1. protonolysis reaction TaF₅(g) + HI(g) → TaF₄I(g) + HF(g): transition-state theory with Eckart tunneling on PBE0-D3(BJ)//ωB97X-D3(BJ) (remark: the same calculation in ωB97M-V missed its lab check on rates) log₁₀[k_∞(100 °C)/(cm³ molec⁻¹ s⁻¹)] -17.8, log₁₀[k_∞(200 °C)/(cm³ molec⁻¹ s⁻¹)] -16.8, log₁₀[k_∞(300 °C)/(cm³ molec⁻¹ s⁻¹)] -16.1, log₁₀[k_∞(400 °C)/(cm³ molec⁻¹ s⁻¹)] -15.6
2. gas-phase reaction Si(CH3)3(N(CH3)2) + cyclo[OSiH2OSiH2] → Si(CH3)3(OSiH2OSiH2N(CH3)2), second reactant: a molecular model of a siloxane ring of two Si; surface modeled: silica: transition-state theory with Eckart tunneling on PBE0-D3(BJ)//ωB97X-D3(BJ) (remark: not checked against measurements; overstated, as the saddle lies below the reactants) log₁₀[k_∞(100 °C)/(cm³ molec⁻¹ s⁻¹)] -17.9, log₁₀[k_∞(200 °C)/(cm³ molec⁻¹ s⁻¹)] -17.6, log₁₀[k_∞(300 °C)/(cm³ molec⁻¹ s⁻¹)] -17.3, log₁₀[k_∞(400 °C)/(cm³ molec⁻¹ s⁻¹)] -17.1
3. gas-phase reaction HfCp2Cl2 + HOSiH2OSiH2OH → Hf(OSiH2OSiH2OH)Cp2Cl + HCl, path: proton relay through the neighboring OH; second reactant: a molecular model of a pair of neighbouring silanols; surface modeled: silica: transition-state theory with Eckart tunneling on PBE0-D3(BJ)//ωB97X-D3(BJ) (remark: not checked against measurements; the direct proton transfer may be lower) log₁₀[k_∞(100 °C)/(cm³ molec⁻¹ s⁻¹)] -18.7, log₁₀[k_∞(200 °C)/(cm³ molec⁻¹ s⁻¹)] -18.5, log₁₀[k_∞(300 °C)/(cm³ molec⁻¹ s⁻¹)] -18.4, log₁₀[k_∞(400 °C)/(cm³ molec⁻¹ s⁻¹)] -18.2
4. bimolecular gas-phase abstraction step CH₃ + WCl₆ → CH₃Cl + WCl₅: transition-state theory with Eckart tunneling on r2SCAN-D4//ωB97X-D3(BJ) (remark: not checked against measurements; overstated, as the saddle lies below the reactants; strong spin-orbit coupling is left out) log₁₀[k_∞(100 °C)/(cm³ molec⁻¹ s⁻¹)] -10.0, log₁₀[k_∞(200 °C)/(cm³ molec⁻¹ s⁻¹)] -10.2, log₁₀[k_∞(300 °C)/(cm³ molec⁻¹ s⁻¹)] -10.3, log₁₀[k_∞(400 °C)/(cm³ molec⁻¹ s⁻¹)] -10.4
5. gas-phase reaction MoO2Br2 + Si(OH)(CH3)(OSiH3)2 → MoO(OSi(CH3)(OSiH3)2)(OH)Br2, second reactant: a molecular model of a silanol beside a methyl; surface modeled: a low-k organosilicate: transition-state theory with Eckart tunneling on PW6B95-D3(BJ)//ωB97X-D3(BJ) (remark: not checked against measurements) log₁₀[k_∞(100 °C)/(cm³ molec⁻¹ s⁻¹)] -24.4, log₁₀[k_∞(200 °C)/(cm³ molec⁻¹ s⁻¹)] -23.0, log₁₀[k_∞(300 °C)/(cm³ molec⁻¹ s⁻¹)] -22.1, log₁₀[k_∞(400 °C)/(cm³ molec⁻¹ s⁻¹)] -21.4
6. the gas-phase protolysis Rh(Me-amd)(CO)2 + HCOOH → Rh(HCOO)(CO)2 + HMe-amd, HMe-amd: N,N'-dimethylacetamidine, Me-amd: N,N'-dimethylacetamidinate: transition-state theory with Eckart tunneling on r2SCAN-D4//ωB97X-D3(BJ) (remark: the same calculation in ωB97M-V missed its lab check on rates; overstated, as the saddle lies below the reactants) log₁₀[k_∞(100 °C)/(cm³ molec⁻¹ s⁻¹)] -15.5, log₁₀[k_∞(200 °C)/(cm³ molec⁻¹ s⁻¹)] -15.6, log₁₀[k_∞(300 °C)/(cm³ molec⁻¹ s⁻¹)] -15.6, log₁₀[k_∞(400 °C)/(cm³ molec⁻¹ s⁻¹)] -15.5
7. gas-phase ligand exchange Cu(iPr-amd) + AlCl3 → CuCl + Al(iPr-amd)Cl2, iPr-amd: N,N'-diisopropylacetamidinate: transition-state theory with Eckart tunneling on PW6B95-D3(BJ)//ωB97X-D3(BJ) (remark: not checked against measurements; in ωB97M-V at 300 °C it's limited by collisions, so only an upper bound; overstated, as the saddle lies below the reactants; the pair may be trapped as a complex) log₁₀[k_∞(100 °C)/(cm³ molec⁻¹ s⁻¹)] -9.6, log₁₀[k_∞(200 °C)/(cm³ molec⁻¹ s⁻¹)] -9.6, log₁₀[k_∞(300 °C)/(cm³ molec⁻¹ s⁻¹)] -9.5, log₁₀[k_∞(400 °C)/(cm³ molec⁻¹ s⁻¹)] -9.5
8. protonolysis reaction RhF₆(g) + N₂H₄(g) → Rh(NH₂NH)F₅(g) + HF(g): transition-state theory with Eckart tunneling on r2SCAN-D4//ωB97X-D3(BJ) (remark: the same calculation in ωB97M-V missed its lab check on rates; in ωB97M-V at 300 °C it's limited by collisions, so only an upper bound; overstated, as the saddle lies below the reactants) log₁₀[k_∞(100 °C)/(cm³ molec⁻¹ s⁻¹)] -9.4, log₁₀[k_∞(200 °C)/(cm³ molec⁻¹ s⁻¹)] -9.3, log₁₀[k_∞(300 °C)/(cm³ molec⁻¹ s⁻¹)] -9.3, log₁₀[k_∞(400 °C)/(cm³ molec⁻¹ s⁻¹)] -9.3
9. silylation channel of the gas-phase WOCl₄ + SiHCl₃ reaction leading to WO(SiCl₃)Cl₃ + HCl: transition-state theory with Eckart tunneling on PW6B95-D3(BJ)//ωB97X-D3(BJ) (remark: not checked against measurements) log₁₀[k_∞(100 °C)/(cm³ molec⁻¹ s⁻¹)] -35.5, log₁₀[k_∞(200 °C)/(cm³ molec⁻¹ s⁻¹)] -31.2, log₁₀[k_∞(300 °C)/(cm³ molec⁻¹ s⁻¹)] -28.3, log₁₀[k_∞(400 °C)/(cm³ molec⁻¹ s⁻¹)] -26.3
10. formation of Zn(CH₃CH)(C₂H₅) and H₂ from Zn(C₂H₅)₂ and a free H atom via gas-phase abstraction: transition-state theory with Eckart tunneling on ωB97M-V//ωB97X-D3(BJ) log₁₀[k_∞(100 °C)/(cm³ molec⁻¹ s⁻¹)] -13.4, log₁₀[k_∞(200 °C)/(cm³ molec⁻¹ s⁻¹)] -12.9, log₁₀[k_∞(300 °C)/(cm³ molec⁻¹ s⁻¹)] -12.4, log₁₀[k_∞(400 °C)/(cm³ molec⁻¹ s⁻¹)] -12.1
11. gas-phase oxygen atom transfer (OAT) reaction of Pt(CH₃)₂ with N₂O forming PtO(CH₃)₂ and N₂: transition-state theory with Eckart tunneling on PBE0-D3(BJ)//ωB97X-D3(BJ) (remark: the same calculation in ωB97M-V missed its lab check on rates) log₁₀[k_∞(100 °C)/(cm³ molec⁻¹ s⁻¹)] -28.2, log₁₀[k_∞(200 °C)/(cm³ molec⁻¹ s⁻¹)] -24.9, log₁₀[k_∞(300 °C)/(cm³ molec⁻¹ s⁻¹)] -22.7, log₁₀[k_∞(400 °C)/(cm³ molec⁻¹ s⁻¹)] -21.2
12. gas-phase abstraction Co(tmeda)Cl2 + CH3 → Co(CH3N(CH3)CH2CHN(CH3)CH3)Cl2 + CH4, tmeda: tetramethylethylenediamine: transition-state theory with Eckart tunneling on ωB97M-V//ωB97X-D3(BJ) (remark: not checked against measurements; spin-contaminated) log₁₀[k_∞(100 °C)/(cm³ molec⁻¹ s⁻¹)] -18.4, log₁₀[k_∞(200 °C)/(cm³ molec⁻¹ s⁻¹)] -17.5, log₁₀[k_∞(300 °C)/(cm³ molec⁻¹ s⁻¹)] -16.8, log₁₀[k_∞(400 °C)/(cm³ molec⁻¹ s⁻¹)] -16.3
13. silylation channel of the gas-phase SiH₂I₂ + SiH₄ reaction leading to SiH₃SiHI₂ + H₂: transition-state theory with Eckart tunneling on ωB97M-V//ωB97X-D3(BJ) (remark: not checked against measurements) log₁₀[k_∞(100 °C)/(cm³ molec⁻¹ s⁻¹)] -51.0, log₁₀[k_∞(200 °C)/(cm³ molec⁻¹ s⁻¹)] -43.1, log₁₀[k_∞(300 °C)/(cm³ molec⁻¹ s⁻¹)] -37.8, log₁₀[k_∞(400 °C)/(cm³ molec⁻¹ s⁻¹)] -34.0
14. gas-phase formation of IrH(acac)(NH₂)(CO) from Ir(acac)(CO) and NH₃ via oxidative addition, acac: acetylacetonate: transition-state theory with Eckart tunneling on PBE0-D3(BJ)//ωB97X-D3(BJ) (remark: the same calculation in ωB97M-V missed its lab check on rates; in ωB97M-V at 300 °C it's limited by collisions, so only an upper bound; overstated, as the saddle lies below the reactants; may be far slower at low pressure; the pair may be trapped as a complex) log₁₀[k_∞(100 °C)/(cm³ molec⁻¹ s⁻¹)] -9.3, log₁₀[k_∞(200 °C)/(cm³ molec⁻¹ s⁻¹)] -9.2, log₁₀[k_∞(300 °C)/(cm³ molec⁻¹ s⁻¹)] -9.2, log₁₀[k_∞(400 °C)/(cm³ molec⁻¹ s⁻¹)] -9.2
15. vapor-phase SiH₂Cl₂ addition to MoO₂F₂ producing MoO(SiH₂ClO)ClF₂: transition-state theory with Eckart tunneling on CCSD(T)//ωB97X-D3(BJ) (remark: not checked against measurements; may be far slower at low pressure; its basis overbinds saddles with such heavy atoms, so the barrier is probably too low) log₁₀[k_∞(100 °C)/(cm³ molec⁻¹ s⁻¹)] -24.3, log₁₀[k_∞(200 °C)/(cm³ molec⁻¹ s⁻¹)] -22.4, log₁₀[k_∞(300 °C)/(cm³ molec⁻¹ s⁻¹)] -21.1, log₁₀[k_∞(400 °C)/(cm³ molec⁻¹ s⁻¹)] -20.2
16. the gas-phase silylation Zn(C2H5)2 + SiH2Cl2 → Zn(SiHCl2)(C2H5) + C2H6: transition-state theory with Eckart tunneling on PBE0-D3(BJ)//ωB97X-D3(BJ) (remark: not checked against measurements) log₁₀[k_∞(100 °C)/(cm³ molec⁻¹ s⁻¹)] -32.5, log₁₀[k_∞(200 °C)/(cm³ molec⁻¹ s⁻¹)] -28.9, log₁₀[k_∞(300 °C)/(cm³ molec⁻¹ s⁻¹)] -26.5, log₁₀[k_∞(400 °C)/(cm³ molec⁻¹ s⁻¹)] -24.8
17. gas-phase protolysis Ti(N(CH3)2)4 + CH3OH → Ti(N(CH3)2)3(CH3O) + HN(CH3)2: transition-state theory with Eckart tunneling on r2SCAN-D4//ωB97X-D3(BJ) (remark: the same calculation in ωB97M-V missed its lab check on rates; overstated, as the saddle lies below the reactants) log₁₀[k_∞(100 °C)/(cm³ molec⁻¹ s⁻¹)] -13.8, log₁₀[k_∞(200 °C)/(cm³ molec⁻¹ s⁻¹)] -14.0, log₁₀[k_∞(300 °C)/(cm³ molec⁻¹ s⁻¹)] -14.1, log₁₀[k_∞(400 °C)/(cm³ molec⁻¹ s⁻¹)] -14.2
18. the gas-phase oxidative addition Ru(CO)4 + CH4 → RuH(CH3)(CO)4: transition-state theory with Eckart tunneling on ωB97M-V//ωB97X-D3(BJ) (remark: this method missed its lab check on rates; may be far slower at low pressure) log₁₀[k_∞(100 °C)/(cm³ molec⁻¹ s⁻¹)] -20.0, log₁₀[k_∞(200 °C)/(cm³ molec⁻¹ s⁻¹)] -18.5, log₁₀[k_∞(300 °C)/(cm³ molec⁻¹ s⁻¹)] -17.5, log₁₀[k_∞(400 °C)/(cm³ molec⁻¹ s⁻¹)] -16.8
19. the gas-phase oxidative addition Ru(CH2CHCH2)2 + SiH2Cl2 → RuH(CH2CHCH2)2(SiHCl2): transition-state theory with Eckart tunneling on r2SCAN-D4//ωB97X-D3(BJ) (remark: the same calculation in ωB97M-V missed its lab check on rates; in ωB97M-V at 300 °C it's limited by collisions, so only an upper bound; overstated, as the saddle lies below the reactants; may be far slower at low pressure) log₁₀[k_∞(100 °C)/(cm³ molec⁻¹ s⁻¹)] -9.6, log₁₀[k_∞(200 °C)/(cm³ molec⁻¹ s⁻¹)] -9.5, log₁₀[k_∞(300 °C)/(cm³ molec⁻¹ s⁻¹)] -9.5, log₁₀[k_∞(400 °C)/(cm³ molec⁻¹ s⁻¹)] -9.4
20. gas-phase reaction Hf(CH3)2Cp2 + Si(NH2)4 → Hf(NHSi(NH2)3)(CH3)Cp2 + CH4, second reactant: a molecular model of an amino group; surface modeled: silicon nitride: transition-state theory with Eckart tunneling on r2SCAN-D4//ωB97X-D3(BJ) (remark: not checked against measurements) log₁₀[k_∞(100 °C)/(cm³ molec⁻¹ s⁻¹)] -23.9, log₁₀[k_∞(200 °C)/(cm³ molec⁻¹ s⁻¹)] -22.5, log₁₀[k_∞(300 °C)/(cm³ molec⁻¹ s⁻¹)] -21.6, log₁₀[k_∞(400 °C)/(cm³ molec⁻¹ s⁻¹)] -20.8
21. gas-phase protolysis MoH2Cp2 + HCl → MoH2CpCl + CpH: transition-state theory with Eckart tunneling on PBE0-D3(BJ)//ωB97X-D3(BJ) (remark: the same calculation in ωB97M-V missed its lab check on rates) log₁₀[k_∞(100 °C)/(cm³ molec⁻¹ s⁻¹)] -28.6, log₁₀[k_∞(200 °C)/(cm³ molec⁻¹ s⁻¹)] -25.3, log₁₀[k_∞(300 °C)/(cm³ molec⁻¹ s⁻¹)] -23.1, log₁₀[k_∞(400 °C)/(cm³ molec⁻¹ s⁻¹)] -21.6
22. gas-phase reaction MoCl5 + cyclo[NHSiH2NHSiH2] → Mo(cyclo[NSiH2NHSiH2])Cl4 + HCl, second reactant: a molecular model of a silazane ring of two Si; surface modeled: silicon nitride: transition-state theory with Eckart tunneling on PBE0-D3(BJ)//ωB97X-D3(BJ) (remark: not checked against measurements; a structure keeps a stray imaginary mode) log₁₀[k_∞(100 °C)/(cm³ molec⁻¹ s⁻¹)] -13.4, log₁₀[k_∞(200 °C)/(cm³ molec⁻¹ s⁻¹)] -13.8, log₁₀[k_∞(300 °C)/(cm³ molec⁻¹ s⁻¹)] -14.1, log₁₀[k_∞(400 °C)/(cm³ molec⁻¹ s⁻¹)] -14.2
23. metathesis reaction SiHCl₃ + AlCl₃ → SiCl₄ + AlHCl₂ in the gas phase: transition-state theory with Eckart tunneling on PW6B95-D3(BJ)//ωB97X-D3(BJ) (remark: not checked against measurements) log₁₀[k_∞(100 °C)/(cm³ molec⁻¹ s⁻¹)] -25.7, log₁₀[k_∞(200 °C)/(cm³ molec⁻¹ s⁻¹)] -23.4, log₁₀[k_∞(300 °C)/(cm³ molec⁻¹ s⁻¹)] -21.9, log₁₀[k_∞(400 °C)/(cm³ molec⁻¹ s⁻¹)] -20.8
24. the gas-phase protolysis SiH4 + HI → SiH3I + H2: transition-state theory with Eckart tunneling on PW6B95-D3(BJ)//ωB97X-D3(BJ) (remark: the same calculation in ωB97M-V missed its lab check on rates) log₁₀[k_∞(100 °C)/(cm³ molec⁻¹ s⁻¹)] -32.9, log₁₀[k_∞(200 °C)/(cm³ molec⁻¹ s⁻¹)] -28.4, log₁₀[k_∞(300 °C)/(cm³ molec⁻¹ s⁻¹)] -25.4, log₁₀[k_∞(400 °C)/(cm³ molec⁻¹ s⁻¹)] -23.3
25. silylation channel of the gas-phase MoOCl₃ + SiHCl₃ reaction leading to MoO(SiCl₃)Cl₂ + HCl: transition-state theory with Eckart tunneling on r2SCAN-D4//ωB97X-D3(BJ) (remark: not checked against measurements) log₁₀[k_∞(100 °C)/(cm³ molec⁻¹ s⁻¹)] -31.0, log₁₀[k_∞(200 °C)/(cm³ molec⁻¹ s⁻¹)] -27.7, log₁₀[k_∞(300 °C)/(cm³ molec⁻¹ s⁻¹)] -25.5, log₁₀[k_∞(400 °C)/(cm³ molec⁻¹ s⁻¹)] -23.9
26. gas-phase reaction Hf(CH3O)3Cp + Si(OH)(CH3)(OSiH3)2 → Hf(OSi(CH3)(OSiH3)2)(CH3O)3 + CpH, second reactant: a molecular model of a silanol beside a methyl; surface modeled: a low-k organosilicate: transition-state theory with Eckart tunneling on PBE0-D3(BJ)//ωB97X-D3(BJ) (remark: not checked against measurements; another of the model's groups binds in the highest saddle, which may lie too low) log₁₀[k_∞(100 °C)/(cm³ molec⁻¹ s⁻¹)] -21.3, log₁₀[k_∞(200 °C)/(cm³ molec⁻¹ s⁻¹)] -20.7, log₁₀[k_∞(300 °C)/(cm³ molec⁻¹ s⁻¹)] -20.3, log₁₀[k_∞(400 °C)/(cm³ molec⁻¹ s⁻¹)] -20.0
27. gas-phase reaction WF6 + Si(OSiH3)3 → WF5 + SiF(OSiH3)3, second reactant: a molecular model of an E′ centre, which is a threefold Si with an unpaired electron; surface modeled: silica: transition-state theory with Eckart tunneling on PW6B95-D3(BJ)//ωB97X-D3(BJ) (remark: not checked against measurements; overstated, as the saddle lies below the reactants; strong spin-orbit coupling is left out) log₁₀[k_∞(100 °C)/(cm³ molec⁻¹ s⁻¹)] -11.0, log₁₀[k_∞(200 °C)/(cm³ molec⁻¹ s⁻¹)] -11.6, log₁₀[k_∞(300 °C)/(cm³ molec⁻¹ s⁻¹)] -12.0, log₁₀[k_∞(400 °C)/(cm³ molec⁻¹ s⁻¹)] -12.2
28. metathesis reaction BCl₃ + Al(CH₃)₃ → BCl₂CH₃ + Al(CH₃)₂Cl in the gas phase: transition-state theory with Eckart tunneling on PW6B95-D3(BJ)//ωB97X-D3(BJ) (remark: not checked against measurements; overstated, as the saddle lies below the reactants) log₁₀[k_∞(100 °C)/(cm³ molec⁻¹ s⁻¹)] -15.1, log₁₀[k_∞(200 °C)/(cm³ molec⁻¹ s⁻¹)] -15.0, log₁₀[k_∞(300 °C)/(cm³ molec⁻¹ s⁻¹)] -14.8, log₁₀[k_∞(400 °C)/(cm³ molec⁻¹ s⁻¹)] -14.7
29. the gas-phase oxygen transfer Ru(dmbd)(CO)2 + N2O → RuO(dmbd)(CO)2 + N2, dmbd: 2,3-dimethylbutadiene: transition-state theory with Eckart tunneling on PBE0-D3(BJ)//ωB97X-D3(BJ) (remark: the same calculation in ωB97M-V missed its lab check on rates; spin-contaminated; part of the path wasn't followed, so the barrier may be higher) log₁₀[k_∞(100 °C)/(cm³ molec⁻¹ s⁻¹)] -26.9, log₁₀[k_∞(200 °C)/(cm³ molec⁻¹ s⁻¹)] -24.1, log₁₀[k_∞(300 °C)/(cm³ molec⁻¹ s⁻¹)] -22.2, log₁₀[k_∞(400 °C)/(cm³ molec⁻¹ s⁻¹)] -20.9
30. protonolysis reaction Co(CH₂CHCH₂)(CO)₃(g) + N₂H₄(g) → Co(NH₂NH)(CO)₃(g) + CH₃CHCH₂(g): transition-state theory with Eckart tunneling on r2SCAN-D4//ωB97X-D3(BJ) (remark: the same calculation in ωB97M-V missed its lab check on rates) log₁₀[k_∞(100 °C)/(cm³ molec⁻¹ s⁻¹)] -24.6, log₁₀[k_∞(200 °C)/(cm³ molec⁻¹ s⁻¹)] -22.5, log₁₀[k_∞(300 °C)/(cm³ molec⁻¹ s⁻¹)] -21.1, log₁₀[k_∞(400 °C)/(cm³ molec⁻¹ s⁻¹)] -20.0
31. the gas-phase ligand exchange SiH2I2 + AlCl3 → SiHClI2 + AlHCl2: transition-state theory with Eckart tunneling on r2SCAN-D4//ωB97X-D3(BJ) (remark: not checked against measurements) log₁₀[k_∞(100 °C)/(cm³ molec⁻¹ s⁻¹)] -23.8, log₁₀[k_∞(200 °C)/(cm³ molec⁻¹ s⁻¹)] -22.1, log₁₀[k_∞(300 °C)/(cm³ molec⁻¹ s⁻¹)] -20.9, log₁₀[k_∞(400 °C)/(cm³ molec⁻¹ s⁻¹)] -20.1
32. gas-phase protolysis MoO2Cl2 + (CH3)3CNH2 → MoO2((CH3)3CNH)Cl + HCl: transition-state theory with Eckart tunneling on r2SCAN-D4//ωB97X-D3(BJ) (remark: the same calculation in ωB97M-V missed its lab check on rates) log₁₀[k_∞(100 °C)/(cm³ molec⁻¹ s⁻¹)] -19.3, log₁₀[k_∞(200 °C)/(cm³ molec⁻¹ s⁻¹)] -18.5, log₁₀[k_∞(300 °C)/(cm³ molec⁻¹ s⁻¹)] -18.0, log₁₀[k_∞(400 °C)/(cm³ molec⁻¹ s⁻¹)] -17.6